Computed values

When FeCoPt2 intermetallic (R-3m) is calculated with r2SCAN+rVV10, the maximum local magnetic moment is 3.16 μ_B, the μ_0M_s is 1.20 T, the abs((N_↑ − N_↓)/(N_↑ + N_↓)) at E_F is 62 % and the energy of the lowest non-ferromagnetic order relative to the ferromagnetic state is 42 meV per magnetic atom.